First-principles data

HfZrN₂ (C2/m) was studied in DFT-r2SCAN (remark: doubtful: it includes the strain energy of another functional's geometry), where its formation energy per atom equals -1.9 eV atom⁻¹.